According to r²SCAN, Na₂MnF₄ (P1, No. 1) has an E_f of -2.9 eV per atom.
At the r²SCAN level, HfFe6Ga6 (C2/m) shows an E_f of -0.2 eV per atom.
At the r²SCAN level, CsLuZn3Te5 (R3m) shows an E_f of -1.0 eV per atom.
At the r²SCAN+rVV10 level, RbLu₃O₅ (R3m, No. 160) shows an E_f of -3.4 eV per atom.
According to GGA-PBEsol, LiTcO₃ (R3c, No. 161) has an E_f of -1.7 eV per atom.
At the r²SCAN level, ScNiIrGa₄ (P4/mmm, No. 123) shows an E_f of -0.6 eV per atom.
According to r²SCAN, LiBaBi (P2₁3, No. 198) has an E_f of -0.9 eV per atom.
According to r²SCAN, FeSbO3 (P2/c) has an E_f of -1.5 eV per atom.
At the r²SCAN level, CePtIn₂ (Cmcm, No. 63) shows an E_f of -0.8 eV per atom.
According to r²SCAN, UPd₂Ga₃ (P6/mmm, No. 191) has an E_f of -0.6 eV per atom.
At the r²SCAN level, RhPb₂ (Fddd, No. 70) shows an E_f of -0.1 eV per atom.
According to GGA-PBE, Cs₃CoCl₅ (I4/mcm, No. 140) has an E_f of -1.6 eV per atom.
At the r²SCAN level, In2SiF6 (Fm-3m) shows an E_f of -2.7 eV per atom.
At the r²SCAN+U level, NaFe₂O₃ (Pc, No. 7) shows an E_f of -1.7 eV per atom.
According to GGA-PBE, ThCr2Si2-type BaCo₂As₂ has an E_f of -0.6 eV per atom.
At the r²SCAN level, B20 RhSi (P213) shows an E_f of -0.8 eV per atom. In experiments on it, the formation enthalpy is -122.17 kJ/mol, or -0.63312 eV/atom.
According to r²SCAN+U, CoGaAl₂O₆ (R3, No. 146) has an E_f of -2.5 eV per atom.
According to r²SCAN+rVV10, NiVO₃ (Pnma, No. 62) has an E_f of -2.1 eV per atom.
At the GGA-PBE level, ReP2 (Pnnm) shows an E_f of -0.3 eV per atom.
At the r²SCAN+U level, Fe₂O₃ (P1̄, No. 2) shows an E_f of -1.6 eV per atom. In the lab, Fe2O3 (haematite, R-3c) shows a formation enthalpy of -824.2 kJ/mol (298.15 K).
According to r²SCAN, BaNd₂MgO₅ (Immm, No. 71) has an E_f of -3.3 eV per atom.
According to r²SCAN, Mg4NiSiH4 (Amm2) has an E_f of -0.2 eV per atom.
At the GGA-PBE level, Pt₅P₂ (C2/c, No. 15) shows an E_f of -0.3 eV per atom.
According to r²SCAN+rVV10, HgIn₂SeS₃ (P1, No. 1) has an E_f of -0.6 eV per atom.
According to r²SCAN, LiMgCu (I4mm, No. 107) has an E_f of 0.0 eV per atom.
According to r²SCAN+U, MnP₂O₇ (P6₃/m, No. 176) has an E_f of -2.2 eV per atom.
At the r²SCAN level, Ti₃In (Pm3̄n, No. 223) shows an E_f of -0.2 eV per atom.
According to GGA-PBE, Ca₂AuSb (Fm3̄m, No. 225) has an E_f of -0.9 eV per atom.
At the GGA-PBE level, Na3NbTe4 (P-43m) shows an E_f of -0.6 eV per atom.
According to r²SCAN, LaYNi2C4 (Amm2) has an E_f of -0.4 eV per atom.
According to GGA-PBE, Gd₂Pt₁₇ (R3̄m, No. 166) has an E_f of -0.4 eV per atom.
According to r²SCAN, GdPd₂Hg (Fm3̄m, No. 225) has an E_f of -0.7 eV per atom.